Computed values

Q: What does r2SCAN meta-GGA give for a Zn atom (bonded to 4 O; 3.65 Å from the defect) at interstitial H (charge +1; as a hydroxyl; nearest metals In at 2.5 Å, In at 2.7 Å, In at 2.7 Å, In at 2.7 Å and Zn at 2.7 Å) in non-crystalline In–Ga–Zn oxide with [In]:[Ga]:[Zn] = 2:2:1 (remark: such values missed their lab check; a learned potential made the glass; includes a lasting rearrangement of the glass)?
A: The quadrupole coupling C_Q of ⁶⁷Zn is 15.9 MHz and the field-gradient asymmetry η is 0.46.

Task: estimate the LAK on r2SCAN geometries result for a Zn atom (bonded to 5 O; 3.15 Å from the defect) at an O vacancy holding one H (charge -1; as H on metal; the missing O was bonded to 1 In, 1 Ga and 1 Zn; nearest metals Ga at 2.0 Å, In at 2.1 Å, Zn at 2.4 Å, In at 3.2 Å and Zn at 3.5 Å) in non-crystalline In–Ga–Zn oxide with [In]:[Ga]:[Zn] = 1:1:4 (remark: such values missed their lab check; a learned potential made the glass; it may ionize in a larger cell; metals trap two of the electrons, and in HSE06 such forms are almost never as stable as charge +1).
Answer: quadrupole coupling C_Q of ⁶⁷Zn -9.0 MHz